DFT results

At the rev-vdW-DF2 level, tBuNH2 adsorbed on Ir(111), with a quarter layer of O in fcc hollows (2×2) (coverage 0.98 per nm², intact) shows a shortest adsorbate–surface N–Ir distance of 2.20 Å.